First-principles data

When layered CoLiO2 is calculated with r2SCAN meta-GGA, the theoretical electronic band gap is 1.91 eV.
When the (10-1) surface of OsGe2 (C2/m) is calculated with r2SCAN+rVV10, the E_surf is 1.52 J/m2.
We ran r2SCAN meta-GGA on a H interstitial (H_i) in Ni2PbTb6 (Immm) (remark: 4f moments left out) and found that its Eb of one added H atom is 0.79 eV, its relaxation volume Ω_rel of an interstitial hydrogen atom is -0.8 Å^3 and its change in total magnetization of the cell upon insertion of one H atom is 0.00 Bohr magnetons.
We ran VASP (PBE, half hole) on the +0.5%-strained H2N–Si(CH2)–S–Si–OH dimer surface and found that its shift of the nitrogen 1s core level is -0.47 eV and its Si 2p binding energy shift of the right atom is 1.46 eV.